[r²SCAN] LaAuZn2Si in Imm2: lattice constant a = 4.266 Å, lattice constant b = 4.298 Å, lattice constant c = 10.55 Å, density = 8.494 g/cm³, mean distance to the nearest neighbour = 2.642 Å, shortest distance from Au to its first shell of neighbours = 2.532 Å